Computed values

We ran DFT-r2SCAN on I substituting for Te (6-fold site) in a sheet of Bi3Te4 (6.25% I doping) and found that its work function is 4.4 eV.